compound & symmetry & system & method & remark & result & measured \\
\hline
W5GeSi9 & I4mm & Nb substituting for W (site 1 of 5), 5% Nb & TM & - & density of states within about 0.4 eV of the Fermi level 0.159 states/eV per atom & - \\
monoclinic Sc$_{4}$SbS$_{2}$ & P2$_{1}$/m, #11 & chlorine dopant on a sulfur site, substituted fraction x = 1/8 & PET-MAD-S 1.6 (machine-learned potential) & - & substitution energy 1.6 eV & - \\
(11-20) rhombohedral KO$_{3}$Br surface & R3m, #160 & 8.9 Å thick layer & DFT (LDA) & - & surface energy 0.3 J/m2 & - \\
orthorhombic ScTiNi & Pnma, #62 & tantalum dopant on a scandium site, substituted fraction x = 1/8 & N12 & - & density of states within about 0.4 eV of the Fermi level 0.948 states/eV per atom & - \\
tetragonal Y$_{2}$RuNi & P4/mmm, #123 & calcium dopant on an yttrium site, substituted fraction x = 1/16 & HSE12s & - & density of states within about 0.4 eV of the Fermi level 0.318 states/eV per atom & - \\
(110) ZB indium(III) phosphide surface & - & 14.5 Å thick layer & HSE12s & doubtful: it includes the strain energy of another functional's geometry & surface energy 0.7 J/m2 & surface energy = 0.86 J/m² ((110) face, fracture surface energy) \\
monoclinic ZrSn$_{2}$S$_{2}$Se$_{4}$ & Cm, #8 & ultrathin sheet, 1L nanosheet & r2SCAN+D3(BJ) & - & energy of formation -0.8 eV/atom & - \\
trigonal Ti$_{4}$Sn$_{2}$CP & P-3m1, #164 & nitrogen dopant on a carbon site, substituted fraction x = 1/4 & DFT (r2SCAN) & - & substitution energy -1.4 eV & - \\
(001) orthorhombic TiNiAl$_{2}$ surface & Cmcm, #63 & 15.6 Å thick layer & r2SCAN+rVV10 & - & density of states within about 0.2 eV of the Fermi level 0.657 states/eV per atom & - \\
(110) cubic MgHfIr$_{2}$ surface & Fm-3m, #225 & 11.2 Å thick layer & DFT (r2SCAN) & - & work function 4.5 eV & - \\
monoclinic AgBiF$_{5}$ & C2/c, #15 & copper dopant on a silver site, substituted fraction x = 1/4 & hybrid DFT (HSE06) & doubtful: the cells may be in different spin or electronic states, so their differences needn't come from the stated change & substitution energy -3.7 eV & - \\
orthorhombic In$_{4}$Al$_{2}$P$_{5}$As & Pmm2, #25 & gallium dopant on an aluminum site (site 1 of 2), substituted fraction x = 1/4 & hybrid DFT (HSE06) & - & computed gap between filled and empty levels 1.635 eV & - \\